[r2SCAN+U] K3Cr(OH)6 in R-3c: volume per atom = 11.3 Å3/atom
[r2SCAN+U+rVV10] Cl10 Cs4 Mn3 in I4/mmm, no. 139: net spin moment = 0.00 μB/atom